crystal; symmetry; method; result
Nb2WTe4Se2; R3m, No. 160; r2SCAN+rVV10; N(EF) including spin-orbit coupling 0.35 per eV per atom
Fr2Cr3Se6; C2/m, No. 12; r2SCAN+rVV10; N(EF) including spin-orbit coupling 0.32 per eV per atom
Y2NiIr2; Immm, No. 71; DFT (r2SCAN); "N(EF) including spin-orbit coupling 0.52 per eV per atom; atomisation energy per atom including spin-orbit effects 5.81 eV per atom"
Hf2TiPd; P4/mmm, No. 123; DFT (r2SCAN); N(EF) including spin-orbit coupling 0.75 per eV per atom